First-principles data

In3Sr2Ge (Cm, #8) by r2SCAN meta-GGA → calculated band gap 0.00 eV
Pd5CoSe12 (C2/m, #12) by r2SCAN+rVV10 → states at the Fermi level per eV per atom of its element (Co 3d) 0.29, states at the Fermi level per eV per atom of its element (Pd 4d) 0.059, states at the Fermi level per eV per atom of its element (Se 4p) 0.19
MgCa2SbN (P4/mmm, #123), recoil-free γ-ray resonance absorption by antimony-121 by r2SCAN meta-GGA → isomer shift against InSb (Sb) 1.60 mm/s, quadrupole coupling (Sb) 6.85 mm/s, field gradient Vzz (Sb) -15.6 ×10²¹ V/m², field gradient's asymmetry (Sb) 0.00
SnTi2Zn2O7 (Cmc21, #36) by r2SCAN meta-GGA → field gradient Vzz (Zn) -1.22 ×10²¹ V/m², field gradient's asymmetry (Zn) 0.81, quadrupole coupling size (Zn) 3.61 MHz, highest NQR line (Zn) 0.984 MHz, field gradient Vzz (Ti) 3.11 ×10²¹ V/m², field gradient's asymmetry (Ti) 0.19
CaYGa2Al2 (P-3m1) by r2SCAN meta-GGA → wavelength (dip in reflectance) 470 nm, reflectance (dip in reflectance) 35 %
LiMnPaS4 (Imma) by r2SCAN meta-GGA → mean spins with what they induce (Mn) 5 μB
CsAl3Se8O21 (P-62c, #190) by r2SCAN meta-GGA → shear modulus 26.0 GPa, Young's modulus 64.0 GPa, Poisson ratio 0.23, density 3.97 g/cm³, hydrostatic bulk modulus 37.4 GPa, universal anisotropy index 0.53
AuNi2Y3 (P4/mmm, #123) by r2SCAN meta-GGA → plasma frequency 5.43 eV, rms Fermi velocity 5.79 ×10⁵ m/s, resistivity times mean free path 10.1 ×10⁻¹⁶ Ω m², lowest plasma frequency 4.91 eV, highest plasma frequency 5.67 eV, resistivity times mean free path along best axis 9.41 ×10⁻¹⁶ Ω m²